r2SCAN+rVV10 predicts that the reaction SiMe3(NEt2) → SiMe3* + NEt2* (with one of the surface's OH pulled off it and onto the Si, so that the unit has no bond to the surface; SiMe3(NEt2) = (diethylamino)trimethylsilane) on amorphous HfO2 with 6.7 OH per 100 Å² of surface (cell footprint 1.19 nm²) (remark: a product has no bond to the surface, and might desorb; one patch of a glass that a learned potential made) has an interatomic distance across the newly formed Si–O bond in the relaxed product of 1.65 Å and an interatomic distance across the newly formed N–Hf bond in the relaxed product of 2.18 Å. r2SCAN+rVV10 predicts that the reaction SiPh(OMe)3 → SiPh(OMe)2* + OMe* (with one of the surface's OH pulled off it and onto the Si, so that the unit has no bond to the surface; SiPh(OMe)3 = trimethoxy(phenyl)silane) on amorphous Al2O3 with 7.2 OH per 100 Å² of surface (cell footprint 2.22 nm²) (remark: a product has no bond to the surface, and might desorb; one patch of a glass that a learned potential made; the slab has a lower form) has an interatomic distance across the newly formed Si–O bond in the relaxed product of 1.64 Å and an interatomic distance across the newly formed O–Al bond in the relaxed product of 1.74 Å. r2SCAN+rVV10 predicts that the reaction O-H* + SiMe2(NMe2)2 → O-SiMe2(NMe2)* + HNMe2 (SiMe2(NMe2)2 = bis(dimethylamino)dimethylsilane) on wurtzite-type CoO(0001) surface with a bridging OH coverage of 5.7 nm⁻² (model of the native oxide of Co) (cell footprint 1.40 nm²) has an interatomic distance across the newly formed Si–O bond in the relaxed product of 1.64 Å.